{"compound": "Re3N", "space_group": "P-6m2", "system": "r2SCAN structure", "method": "r2SCAN + spin-orbit coupling + Boltzmann transport with a constant mean free path", "remark": "the same calculation in r2SCAN missed its lab check", "effective carrier density derived from the magnitude of the averaged Hall coefficient at 295 K [×10²² cm⁻³]": 13.2, "Hall-effect mobility at 295 K per nm of carrier mean free path [cm²/Vs]": 0.548}
{"compound": "LaPd2Ga2", "space_group": "P4/nmm", "system": "r2SCAN structure", "method": "PBEsol + Boltzmann transport with a constant mean free path", "remark": "the same calculation in r2SCAN missed its lab check; a lower, magnetic state may exist; the mean Hall coefficient's sign depends on the scattering that is assumed; so anisotropic that a polycrystal's value can lie far from the mean", "ordinary low-field Hall coefficient R_H for B ∥ a at 295 K (negative for electrons) [×10⁻¹⁰ m³/C]": -2.21, "R_H (ordinary, B → 0, B ∥ c, T = 295 K, negative if electron-like) [×10⁻¹⁰ m³/C]": 0.646, "directionally averaged low-field Hall coefficient R_0 at T = 295 K [×10⁻¹⁰ m³/C]": -1.25}
{"compound": "h-BN", "space_group": "P63/mmc", "system": "interstitial H next to interstitial H, at the measured lattice, charge -1, spin 1/2, about C2h symmetry, nucleus: N with 3 B at 1.43 to 1.49 Å, 2.25 Å from the atom with the most spin, mean of 4 alike", "method": "HSE", "remark": "this charge is never the stable one", "¹⁴N HFC principal value A_ii (lowest in magnitude) [MHz]": 4.08, "¹⁴N HFC principal value A_ii (second largest in magnitude) [MHz]": 4.23, "A(¹⁴N) principal value (largest in magnitude) [MHz]": 10.3, "core-polarization correction to the ¹⁴N Fermi-contact hyperfine coupling [MHz]": -1.64}
{"compound": "O vacancy with added N near the interface of amorphous HfO2 on monolayer WSe2", "system": "at a depth of 2.0 Å in amorphous HfO2 from interface 1", "method": "HSE06+D3(BJ)", "remark": "one site in one model; shallow levels aren't counted; includes a wider rearrangement of the stack", "energetically favored charge state with E_F at the top of the valence band of monolayer WSe2 [e]": 1, "lowest-energy charge state when the Fermi level is at the conduction band edge of the WSe2 monolayer [e]": -1}